Simulation summary

Q: What does hybrid DFT (HSE06) give for W on C's site in C (space group Fd-3m) (charge +1, 1 unpaired electron) (remark: rough, as its electronic state depends on the k-points; the force constants are rough)?
A: The stretching force constant between W and C (the 4 nearest C) is 38.4 eV/Å².